DFT results

With r2SCAN, we obtain for the (11-20) face of rhombohedral Au2SnSb (space group R3m) (6.2 Å thin film) an electron work function of 4.54 eV. Calculations on the (1 1 0) face of orthorhombic YScGe2 (space group Pmc21) (9.4 Å thin film) with HSE06 yield an electron work function of 2.97 eV. With r2SCAN, we obtain for a thin (110)-oriented layer of MgIrZn (thickness ≈ 9 Å, In substituted for the outermost Mg) an electron work function of 4.63 eV. Calculations on the (0 1 0) face of orthorhombic Sc4ZrN5 (space group Immm) (4.5 Å thin film) with r2SCAN yield an electron work function of 1.96 eV. Calculations on the (1 0 0) face of tetragonal CaRuRhC2 (space group I-4m2) (3.7 Å thin film) with r2SCAN (remark: doubtful) yield an electron work function of 4.71 eV. With SCAN+rVV10, we obtain for the (001) surface of Hf2Ta2C3 (space group C2/m) (10.6 Å film) an electron work function of 4.00 eV. Calculations on the (0 1 0) face of monoclinic HfPdSi (space group P21/m) (5.8 Å thin film) with HSE06 yield an electron work function of 4.39 eV. With LDA, we obtain for the (1 1 0) face of orthorhombic Ti3FeN (space group Cmcm) (5.7 Å thin film) an electron work function of 3.05 eV. With PBEsol, we obtain for the (0 0 1) face of orthorhombic Zr2InN (space group Cmcm) (9.2 Å thin film) an electron work function of 3.53 eV. With PBEsol, we obtain for the (110) surface of LaYPt2 (space group Amm2) (10.2 Å film) an electron work function of 3.14 eV. Calculations on the (1 0 0) face of orthorhombic Ti5WGe2Si2 (space group Cmmm) (7.1 Å thin film) with PBEsol yield an electron work function of 3.94 eV. Calculations on a thin (100)-oriented layer of chromium monoboride (thickness ≈ 9 Å, Mo substituted for the outermost Cr) with PBEsol yield an electron work function of 4.64 eV. With PBEsol, we obtain for the (1 1 0) face of orthorhombic MnGaB (space group Cmmm) (11.1 Å thin film) an electron work function of 4.63 eV. With LDA, we obtain for the (0001) surface of MoGe2 (space group P6222) (9.0 Å film) an electron work function of 4.59 eV. With HSE03, we obtain for the (11-20) surface of Mn3Co3Si2 (space group R3m) (5.9 Å film) an electron work function of 4.27 eV. With r2SCAN, we obtain for the (0001) face of rhombohedral Cu2Sn3 (space group R-3c) (10.5 Å thin film) an electron work function of 4.28 eV.